compound & symmetry & functional & enthalpy of formation [eV per atom] \\
\hline
BeNaP & No. 194 & HSEsol & -0.53 \\